compound; case; method; remark; valence-band-edge shift from the wurtzite phase, referenced to the anions [eV]; conduction band minimum relative to that of the wurtzite phase, anion-aligned [eV]
Si-doped rocksalt Zn0.67Mg0.33O with Si on 4.17% of cation sites and charge-compensating cation vacancies on 4.17%; fully relaxed Zn28Mg16Si2O48 supercell, one special quasi-random structure; HSE06 on r2SCAN+rVV10 geometries; not checked against measurements; -0.13; 0.62
layered hexagonal (held flat) ZnO with Na on 4.17% of the cation sites and Al on 4.17% of the cation sites; stress-free, one quasi-random Zn44Na2Al2O48 cell; HSE06 on r2SCAN+rVV10 geometries; not checked against measurements; -0.03; 0.05
B1-phase GaN with Be occupying 4.17% and Hf occupying 4.17% of cation sites; fully relaxed Ga44Be2Hf2N48 supercell, one special quasi-random structure; HSE06 on r2SCAN+rVV10 geometries; not checked against measurements; 0.14; -1.09
B3 (zinc blende) Al0.67Sc0.33N substitutionally doped with 8.33 cation% Zn and 8.33 anion% O; fully relaxed Al28Sc16Zn4N44O4 supercell, one special quasi-random structure; HSE06 on r2SCAN+rVV10 geometries; not checked against measurements; -0.10; -0.51
B1-phase ZnO with Na occupying 16.7% and Y occupying 16.7% of cation sites; fully relaxed Zn32Na8Y8O48 supercell, one special quasi-random structure; HSE06 on r2SCAN+rVV10 geometries; not checked against measurements; -0.34; 0.36
layered hexagonal (held flat) AlN with Mg on 25% of the cation sites and Hf on 25% of the cation sites, with the dopants filling adjacent basal planes in turn; stress-free, Al24Mg12Hf12N48 cell; HSE06 on r2SCAN+rVV10 geometries; not checked against measurements; -0.15; -0.05
lithium and niobium co-doped GaN, hexagonal BN-like polymorph with planarity enforced, 4.17% and 4.17% of cation sites respectively; fully relaxed Ga44Li2Nb2N48 supercell, one special quasi-random structure; HSE06 on r2SCAN+rVV10 geometries; not checked against measurements; 0.46; 0.00